Calculated properties

Formula & Symmetry & Theory & Width of the photon-energy range with hyperbolic dispersion [eV] & ⟨ε2^inter⟩ (800–2500 nm) \\
\hline
In2Mg4Ca & P4_2/mnm, #136 & r2SCAN meta-GGA & 0.00 & 58 \\
Al4GaPd3Ca2 & P-4m2, #115 & r2SCAN meta-GGA & 0.00 & 41 \\
Sn2Ga2Ba3 & Immm, #71 & r2SCAN meta-GGA & 0.18 & 11 \\
YPd2In & P63/mmc & r2SCAN meta-GGA & 0.00 & 25 \\
In3PtMg3 & P6_3/mmc, #194 & r2SCAN meta-GGA & 0.00 & 56 \\
MnCo & R-3m & r2SCAN meta-GGA & 0.00 & 46 \\
La2Ag2In3 & C2/m & r2SCAN meta-GGA & 0.00 & 39 \\
BaZnSn & P63/mmc & r2SCAN meta-GGA & 0.00 & 15 \\
Y3Mg3Pt2Ga & P-62m & r2SCAN meta-GGA & 0.00 & 37 \\
Ga6PdY & P4/mmm, #123 & r2SCAN meta-GGA & 0.00 & 44 \\
Zr2Ag & Cmcm & r2SCAN meta-GGA & 0.00 & 45 \\
Al2InAg4 & P3m1, #156 & r2SCAN meta-GGA & 0.00 & 58 \\